{"compound": "Ba2CdSeO6", "space_group": "Fm-3m", "method": "PBEsol", "formation energy [eV/atom]": -1.78}
{"compound": "Cu₂GeO₃", "space_group": "Imm2, No. 44", "method": "r2SCAN+D3(BJ)-ATM", "remark": "doubtful: it includes the strain energy of another functional's geometry", "formation energy [eV/atom]": -0.97}
{"compound": "YSeF", "space_group": "C2/m, No. 12", "method": "PBEsol", "remark": "doubtful: it includes the strain energy of another functional's geometry", "formation energy [eV/atom]": -2.85}
{"compound": "ScPtCuSn intermetallic", "space_group": "F4̄3m, No. 216", "method": "OFR2", "remark": "doubtful: it includes the strain energy of another functional's geometry", "formation energy [eV/atom]": -0.68}
{"compound": "rubidium cesium yttrium fluoride (Rb₂CsYF₆)", "space_group": "Fm3̄m, No. 225", "method": "HSE06", "formation energy [eV/atom]": -3.38}
{"compound": "Y₆PdIn₂ intermetallic", "space_group": "P6̄2m, No. 189", "method": "PET-OMat-S (machine-learned potential)", "formation energy [eV/atom]": -0.46}
{"compound": "In₃NAsSb", "space_group": "Cm, No. 8", "system": "Cm configuration, 56% heteroatomic pairs", "method": "r2SCAN", "formation energy [eV/atom]": 0.00}
{"compound": "Ru₇Al₃ intermetallic", "space_group": "C2/m, No. 12", "method": "HSE06", "formation energy [eV/atom]": -0.32}
{"compound": "Ru₂RhNiAl₄ intermetallic", "space_group": "P4mm, No. 99", "method": "HSE06", "formation energy [eV/atom]": -0.98}
{"compound": "Ta₃ReS₆Se₂", "space_group": "Imm2, No. 44", "method": "mBEEF", "remark": "doubtful: it includes the strain energy of another functional's geometry", "formation energy [eV/atom]": -0.80}
{"compound": "barium nickel selenide (Ba₆Ni₅Se₁₅)", "space_group": "R32, No. 155", "method": "optB88-vdW", "remark": "doubtful: it includes the strain energy of another functional's geometry", "formation energy [eV/atom]": -1.06}
{"compound": "Hf₄Pt₃Au intermetallic", "space_group": "Pm, No. 6", "method": "LDA", "formation energy [eV/atom]": -1.00}